DFT results

- alpha-SrHPO4 in P-1, No. 2, carriers: electrons: HSE06 minimum vertical separation between the two lowest conduction bands near the CBM (HSE06, up to 5 eV) 1.62 eV
- BaGe4O9 in P321, No. 150: HSE06 minimum vertical separation between the two lowest conduction bands near the CBM (HSE06, up to 5 eV) 1.63 eV